SnGe$_4$Se$_3$Te$_2$ (No. 107) / LAK (remark: doubtful: it includes the strain energy of another functional's geometry) / E$_{form}$: 0.0 eV/atom
Pt2Sn5 (R-3m) / PET-OMAD-S (machine-learned potential) / G$_{VRH}$: 14.97 GPa / E$_{Hill}$: 42.33 GPa / second-order elastic constant C$_{11}$: 102.7 GPa / second-order elastic constant C$_{12}$: 68.59 GPa / second-order elastic constant C$_{13}$: 72.10 GPa / second-order elastic constant C$_{33}$: 106.7 GPa
CdHg2Zn2S5 (R3m) / DFT-PBEsol / G$_{VRH}$: 20.74 GPa / E$_{Hill}$: 56.25 GPa / second-order elastic constant C$_{11}$: 88.74 GPa / second-order elastic constant C$_{12}$: 49.73 GPa / second-order elastic constant C$_{13}$: 48.02 GPa
V$_2$MoN (No. 129) / DFT-HSE06 (remark: without LO-TO splitting) / highest Γ-point phonon frequency: 582 1/cm
sinoite (Si$_2$N$_2$O), +3.6% shear strain between [100] and [001] / TM / elastic strain energy: 2.776 meV per atom / τ: 2.081 GPa
Pt$_3$ScGe (No. 99) / OFR2 / volume: 18 Å^3/atom
PbH$_3$Br (No. 36), at 7.5 GPa / PET-OMat-S+D3(BJ) (machine-learned potential) / volume: 14 Å^3/atom
C5H4N2O3Se2 (P-1) / r2SCAN+D3(BJ)-ATM / E$_{form}$: -0.4 eV/atom
ZnCd$_7$SeTe$_7$ (No. 160) / SevenNet-0 (machine-learned potential) / volume: 35 Å^3/atom
TiAgCa$_4$N$_2$ (No. 38) / MACE-MPA-0 (machine-learned potential) / volume: 22 Å^3/atom
V$_2$PtS$_2$Se$_4$ (No. 12) / HSE06+D3(BJ) (remark: doubtful: it includes the strain energy of another functional's geometry) / E$_{form}$: -0.7 eV/atom
LuYN$_2$ (No. 164) / DFT (LDA) (remark: doubtful: it includes the strain energy of another functional's geometry) / E$_{form}$: -2.1 eV/atom
Sn$_2$Cr (No. 180), +1.5% biaxial strain in the (0001) plane, other dimensions held / optB88-vdW / electronic DOS in a window of about ±0.2 eV centered on the Fermi energy: 0.725 states/eV per atom / spin polarization P close to the Fermi level: 6.22 % / highest spin moment of any atom: 2.741 μB
NbTaLu$_2$N$_4$O$_2$ (No. 6) / B3LYP / theoretical E$_g$ (direct): 4.005 eV
PdNiRh$_4$Zr$_2$ (No. 65) / DFT-r2SCAN / electronic DOS in a window of about ±0.2 eV centered on the Fermi energy: 0.977 states/eV per atom
Pb$_3$GeSe$_4$ (No. 166) / PET-OMAD-S (machine-learned potential) / lowest zone-centre optic mode frequency (negative when imaginary): -27.04 1/cm
Cd2HgSe3 (P3m1) / DFT-r2SCAN / mass density: 6.285 g/cm³ / mean nearest-neighbour (NN) spacing: 2.662 Å / unit cell dimension a: 4.356 Å / lattice constant c: 10.65 Å / ⟨d⟩ from the Se site to its 4 NNs: 2.666 Å
Ca$_4$N$_2$HCl (No. 166) / DFT-PBEsol (remark: doubtful) / hole eff. mass (directional harmonic avg.): 2.702 mₑ
SiCl$_4$ (No. 217), at 2 GPa / HSE06+D3 / volume: 28 Å^3/atom
Ba4ZnAg2Al (Pmm2), Pmm2 order with 0% unlike pairs / DFT-PBEsol / theoretical band-gap energy: 0.0 eV
MoTiS$_4$ (No. 187), +2% biaxial strain in the (0001) plane, other dimensions held / GFN1-xTB (tight binding) (remark: doubtful: it relaxed to a cell whose proportions differ from the given one's by over 8%) / theoretical E$_g$ (direct): 0.467 eV
PbCa$_2$Cl$_6$ (No. 162), P-31m order with 33% unlike pairs / DD-r2SCANH / theoretical band-gap energy: 5.9 eV
Co$_2$BeSi (No. 123) / DFT-r2SCAN / elastic Debye temperature θ$_D$: 705.5 K
Pb4CdS3Se2 (R3m) / DFT-r2SCAN / hole eff. mass (directional harmonic avg.): 0.250 mₑ
Mo (No. 229), +2.4% uniaxial strain along [001], other dimensions held / DFT-PBEsol (remark: doubtful) / elastic strain energy: 13.02 meV per atom
LiNiMg$_2$ (No. 225) / DFT-PBEsol / volume: 16 Å^3/atom
RuCsRb$_2$F$_6$ (No. 225) / DFT-PBEsol (remark: doubtful: the average over energy may be far from the value at the Fermi level itself, and can even change the other way) / electronic DOS in a window of about ±0.2 eV centered on the Fermi energy: 0.812 states/eV per atom
Sn$_3$Pu (No. 221) / DFT (LDA) (remark: not the ground state) / electronic DOS in a window of about ±0.2 eV centered on the Fermi energy: 1.844 states/eV per atom / average Fermi velocity: 1.806 10⁵ m/s / spin polarization P close to the Fermi level: 71.64 % / highest spin moment of any atom: 5.007 μB
LiNaK$_4$B$_2$P$_4$ (No. 8) / WC / volume: 25 Å^3/atom
CoRuTa (No. 194) / DFT-PBEsol / theoretical band-gap energy: 0.0 eV
Y2Ga4ScAlN8 (Amm2), -3% uniaxial strain along [001] / DD-r2SCANH / theoretical band-gap energy: 2.9 eV
PbGe$_4$SiN$_8$ (No. 82), +0.8% uniaxial strain along [001] / DFT-HSE06 / unit cell dimension a: 6.861 Å / lattice constant c: 7.017 Å / mass density: 6.413 g/cm³ / mean nearest-neighbour (NN) spacing: 1.816 Å / minimum first-shell coordination distance d$_{min}$ of Ge: 1.800 Å / maximum distance from Ge to its first-shell neighbors: 1.910 Å